Calculated properties

r²SCAN with semicore states gives an O atom (bonded to 1 In and 2 Ga at 1.85 to 2.18 Å) in low-density amorphous InGaZnO4 (5.24 g/cm³) (defect-free, quenched sample 5) (remark: such values missed their lab check; a learned potential made the glass; the sign means little, as η is near 1) a C_Q(¹⁷O) of 5.14 MHz.